lead monoxide, sheet
functional: HSE
VBM depth below vacuum: 5.3 eV